Calculated properties

Task: estimate the DFT-LDA result for the point defect Sn_Ga (site 1 of 3) in Y₂Cu₃InGa₄ (C222) (1 in 12) (remark: doubtful: it includes the strain energy of another functional's geometry).
Answer: ΔE_sub 0.39 eV

Q: What does rVV10 give for the point defect Cl_S (next to 2 Mo and 1 Nb) in NbMo₃S₃Se₅ (Cm) (1 in 6) (remark: doubtful: it relaxed to a cell whose proportions differ from the given one's by over 8%)?
A: The ΔE_sub is -0.35 eV.

Q: What does GGA-PBEsol give for the point defect Ni_Co in MnCoGa₂ (P4/mmm) (1 in 8)?
A: The ΔE_sub is -0.22 eV.

Q: What does GAM give for the point defect In_Ga (site 4 of 4) in Ga₄Al₃N₇ (Cm) (1 in 8) (remark: doubtful: it includes the strain energy of another functional's geometry)?
A: The ΔE_sub is 1.66 eV.

Q: What does GGA-PBEsol give for the point defect Ge_In (site 2 of 4) in In₃GaAs₄ (Amm2) (1 in 12) (remark: doubtful)?
A: The ΔE_sub is 0.84 eV.

Task: estimate the MACE-MPA-0 (machine-learned potential) result for the point defect Al_Zn in chalcopyrite zinc silicon nitride (1 in 8).
Answer: ΔE_sub -1.40 eV

Task: estimate the PET-OMat-S (machine-learned potential) result for I substituting for Br (site 2 of 3) in La4AuBr5 (C2/m) (1 in 15).
Answer: ΔE_sub 0.59 eV

Task: estimate the r2SCAN meta-GGA result for the point defect Au_Pb (site 2 of 2) in Pb₃Sn₂HgSe₆ (P1̄) (1 in 9) (remark: doubtful: this method may have relaxed the cell to another structure than the given one).
Answer: ΔE_sub 1.41 eV

Task: estimate the GGA-PBEsol result for the point defect Pb_Sb in BaSbAs₂ (C2/m) (1 in 8).
Answer: ΔE_sub 0.24 eV

Task: estimate the r2SCAN+D3(BJ) result for a Br atom occupying an As lattice site in CdAs2 (I4122) (on 1 of 16 sublattice sites).
Answer: ΔE_sub 0.69 eV

Task: estimate the GGA-PBEsol result for Si substituting for Al (site 1 of 2) in Ta2Ru5Al3 (P-1) (1 in 9).
Answer: ΔE_sub -0.22 eV

Q: What does GGA-PBEsol give for the point defect Hf_Zr in Zr₃Ti₃Sn₂Si (P6̄2m) (1 in 9)?
A: The ΔE_sub is 0.26 eV.

Q: What does GGA-PBEsol give for the point defect Nb_Al (site 3 of 3) in WAl₅ (P6₃22) (1 in 30)?
A: The ΔE_sub is 0.48 eV.

Q: What does r2SCAN meta-GGA give for the point defect Ru_In (site 3 of 4) in In₄NP₂As (P1) (1 in 16)?
A: The ΔE_sub is 2.20 eV.

Q: What does SevenNet-0 (machine-learned potential) give for the point defect Bi_Si in CuInSiO₄ (Imma) (1 in 6)?
A: The ΔE_sub is 3.92 eV.

Q: What does OFR2 give for the point defect Fe_Cu in Ca₃Ni₄Cu₄ (I4̄2m) (1 in 12) (remark: doubtful: it includes the strain energy of another functional's geometry)?
A: The ΔE_sub is 0.16 eV.

Q: What does GGA-PBEsol give for Rh substituting for Co in TaRuCoPt (Pmmm) (1 in 8)?
A: The ΔE_sub is -0.49 eV.

Task: estimate the SevenNet-l3i5 (machine-learned potential) result for Zr substituting for Ti in SrTiF5 (C2/c) (1 in 4).
Answer: ΔE_sub -0.22 eV

Q: What does HSE06 hybrid DFT give for the point defect As_Si in WSi (P4/nmm) (1 in 16)?
A: The ΔE_sub is 0.69 eV.

Task: estimate the r2SCAN+SOC result for the point defect As_Ta in TaPd (P4/nmm) (1 in 16).
Answer: ΔE_sub 0.56 eV

Task: estimate the TM result for the point defect Ag_Ir (next to 4 Ir and 8 Ta) in Ta₃WIr₄ (Pmmm) (1 in 16) (remark: doubtful: it includes the strain energy of another functional's geometry).
Answer: ΔE_sub 1.89 eV

Task: estimate the HSE06 hybrid DFT result for the point defect Sc_Zr in zirconium monosulfide (P4/nmm) (1 in 16).
Answer: ΔE_sub -0.70 eV

Task: estimate the GGA-PBEsol result for the point defect Li_Zn in Zn₃Ga₂Se₆ (R3) (1 in 9).
Answer: ΔE_sub 0.15 eV

Task: estimate the BEEF-vdW result for the point defect Zn_Al in Ti₆Al₂N (P3̄m1) (1 in 6) (remark: doubtful: it includes the strain energy of another functional's geometry).
Answer: ΔE_sub 0.69 eV